DFT results

zincblende SiGe, missing Si atom, an ordered alloy, charge -3, spin 1/2, about C2v symmetry, nucleus: Si with 4 Ge at 2.40 to 2.44 Å, 4.47 Å from the atom with the most spin, mean of 4 alike
functional: hybrid DFT (HSE06)
remark: rough, as it's sensitive to the k-mesh; the isotropic part lacks core polarization
²⁹Si principal hyperfine coupling constant (smallest in magnitude): -6.08 MHz
²⁹Si principal hyperfine coupling constant (intermediate in magnitude): -6.17 MHz
largest-magnitude principal value of the ²⁹Si hyperfine tensor: -10.8 MHz

Rh [No. 225], isolated 0.66 nm thick (111) slab, 3 atomic layers, with 8 H atoms/nm² adsorbed in an ordered layer on the top face
functional: PBEsol on rescaled r2SCAN geometries
remark: this method missed its lab check on elements' work functions
average work function of the top and bottom surfaces: 5.18 eV

isolated Al adatom on C2/m-phase CuAl(001) with Al/Cu termination, ideal cut, lowest-energy termination, cell with β = 125°
functional: PBEsol + transition-state theory with r2SCAN vibrations
remark: the same calculation in r2SCAN missed its lab check on pure metals' adatoms
log10 D_defect (cm²/s) at 300 °C, ∥ [0-10]: -6.6
log10(δD_s / cm³ s⁻¹) at 100 °C along [0-10], stoichiometric crystal: -21.8
log10(δD_s / cm³ s⁻¹) at 300 °C along [0-10], stoichiometric crystal: -17.7
log10(δD_s / cm³ s⁻¹) at 400 °C along [0-10], stoichiometric crystal: -16.6

Si(111) whose top-layer Si atoms each carry one H, etch step (*Si)SiBr3 + HF(g) + H2O(g) → *SiH + H2O(g) + SiBr3F(g) (HF breaking the last Si-Si back bond, with H2O as the proton's relay), 1.15 nm² cell
functional: r2SCAN+rVV10
remark: not checked against measurements
coadsorption energy of the two molecules before reaction (negative = bound): -0.77 eV
energy of the separated products relative to the separated reactants: -0.97 eV
reaction energy with products still adsorbed, relative to the separated reactants: -1.40 eV
desorption energy of the two gaseous products together: 0.42 eV

CH3NH2(ads) → CH3NH(ads) + H(ads) on Si-terminated NbSi2(10-12)
functional: optB88-vdW//rev-vdW-DF2
remark: the same calculation in rev-vdW-DF2 missed its lab check
energy of the activated complex relative to the reactant in the gas phase: -0.05 eV

amorphous SiO2 with 4.1 OH per nm², carrying the product of Ru(chd)(CO)3 → Ru(chd)(CO)2* + CO, reaction Ru(chd)(CO)2* + H2 → Ru(chd)(CO)(H2)* + CO (with the co-reactant's H-H bond parted), 1.45 nm² cell
functional: rev-vdW-DF2//r2SCAN+rVV10
remark: not checked against measurements; a higher saddle may lie on the way; one patch of a glass that a learned potential made; the precursor's own reaction is doubtful; the slab has a lower form
energy barrier with respect to the adsorbed state: 1.42 eV
ΔE_TS (vs. separated reactants): 1.43 eV
largest barrier from any local minimum along the path: 1.62 eV

otherwise hydrogen-covered (11-20) face of 4H-SiC, band of the bend of SiH bonded to three C (the highest in wavenumber of 3 such; one mode per cell) at the reacting site after the step SiH4(g) → SiH3* + H* (at two bonded surface atoms (bare Si and bare C)), 1.1 nm² cell
functional: r2SCAN+rVV10
remark: the product may have lower forms
harm. freq.: 911 cm-1

TaN [No. 225], in shear on (111) along [11-2], other stresses relaxed
functional: RPBE
remark: in r2SCAN the structure is unstable, or nearly so, even before it's strained
τ_true at shear strain γ = 14%: 6.64 GPa